Calculated properties

## monoclinic Mo₂AsS₂ (P2₁/m), (010) face, 4.7 Å film
r2SCAN results
density of states within about 0.2 eV of the Fermi level: 0.498 states/eV per atom

## CaV2O6 (C2/m), Ge substituting for O (site 3 of 3), 1 in 18
AM05 results
net spin moment of the cell: 4 μB

## hexagonal MgPd₃Au₃ (P6₃/m), (101̄0) face, 12.8 Å film
PBEsol results
surface energy: 1.46 J/m2

## Ca4PdIn (C2/c), (001) surface, 11.2 Å film
HSE06 results
computed band gap: 0.00 eV